Calculations on the band of the O-H stretch of OH bonded to Ru and Si (one mode per cell) at the reacting site before the step O-Ru(C5H5)* + H2O → O-Ru(OH)* + CpH (earlier: RuCp2 binds at O-H and loses Cp as CpH) on α-cristobalite SiO2(101) with a single-silanol density of 4.9 nm⁻² (1.6 nm² cell) with PBEsol yield a mean length of the stretching bonds of 0.973 Å.